DFT results

Calculations on Ba2GeO2Te2 [P2_1/m, no. 11] with r²SCAN+rVV10 yield an electrons per atom (filled shells, Ba 5p) of 5.9, a band centre from the valence band top (filled shells, Ba 5p) of -12.73 eV, an electrons per atom (filled shells, Ge 4s) of 0.9, a band centre from the valence band top (filled shells, Ge 4s) of -8.28 eV, an electrons per atom (filled shells, Ge 4p) of 1.7 and a band centre from the valence band top (filled shells, Ge 4p) of -4.93 eV. With r²SCAN, we obtain for Sr2ScPt3Ge4 [P-4m2, no. 115] an electrons per atom (filled shells, Ge 4p) of 3.1 and a band centre from the Fermi level (filled shells, Ge 4p) of -2.91 eV. With r²SCAN+rVV10, we obtain for Hg3In2Se5S [R3, no. 146] an electrons per atom (filled shells, Hg 5d) of 10, a band centre from the valence band top (filled shells, Hg 5d) of -6.44 eV, an electrons per atom (filled shells, In 5s) of 1.0, a band centre from the valence band top (filled shells, In 5s) of -6.21 eV, an electrons per atom (filled shells, In 5p) of 1.6 and an electrons per atom (filled shells, Se 4p) of 4.7. With r²SCAN, we obtain for LiNp4O12 [P-1, no. 2] an energy above hull of 29 meV/atom, a cohesive energy of 6.10 eV/atom, a density of 7.27 g/cm³ and a formation energy with spin-orbit coupling of -3.019 eV/atom. Calculations on EuSnI4 [C2/m, no. 12] with HSE06 yield a theoretical least direct gap of 2.49 eV. With r²SCAN, we obtain for Sc3Ru2Ge [P4/mmm, no. 123] a wavelength (dip in reflectance) of 390 nm and a reflectance (dip in reflectance) of 45 %. Calculations on YGaAl [C2/m] with r²SCAN yield an electrons per atom (filled shells, Y 4d) of 2.2, a band centre from the Fermi level (filled shells, Y 4d) of -1.95 eV, an electrons per atom (filled shells, Ga 4s) of 1.0, a band centre from the Fermi level (filled shells, Ga 4s) of -6.81 eV, an electrons per atom (filled shells, Ga 4p) of 2.3 and a band centre from the Fermi level (filled shells, Ga 4p) of -2.80 eV. With r²SCAN+rVV10, we obtain for CaSn2S5 [Pmmn] a hydrostatic bulk modulus of 18.3 GPa. With r²SCAN, we obtain for BeCr2Se4 [Fd-3m, no. 227] a net moment of 0.00 μB/atom. Calculations on Sr2Sb2O2Se3 [C2/m, no. 12] with r²SCAN yield a distance to the next valence band of 1.71 eV. With r²SCAN, we obtain for La2BiH2I [P-3m1, no. 164] a theoretical least direct gap of 1.28 eV and a theoretical band gap with spin-orbit coupling of 0.95 eV. Calculations on CaMgIn [P6_3/mmc, no. 194] with r²SCAN yield a quadrupole coupling size (Mg) of 9.02 MHz, a highest NQR line (Mg) of 2.71 MHz, a field gradient Vzz (In) of 16.8 ×10²¹ V/m², a field gradient's asymmetry (In) of 0.00, a quadrupole coupling size (In) of 313 MHz and a highest NQR line (In) of 52.2 MHz. With r²SCAN, we obtain for Li6PS5At [Cc, no. 9] an energy of formation of -1.20 eV/atom. With r²SCAN, we obtain for MgZn2In [P4/mmm, no. 123] a nearest neighbours (Mg–Zn) of 2.95 Å and a nearest neighbours (Zn–In) of 2.95 Å. Calculations on RaNbO3 [Pm-3m, no. 221] with r²SCAN yield a plasma frequency of 4.53 eV, a rms Fermi velocity of 6.58 ×10⁵ m/s and a resistivity times mean free path of 15.7 ×10⁻¹⁶ Ω m². With r²SCAN shifted to the HSE06 gap, we obtain for Cu2ZnSiTe2Se2 [Fmm2, no. 42] a refractive index at long wavelengths of 2.98, an electronic permittivity of 8.89, a refractive index at 589 nm of 3.25, a birefringence at long wavelengths of 0.137, a birefringence at 589 nm of 0.592 and an onset of direct absorption at 1 per μm of 1.27 eV.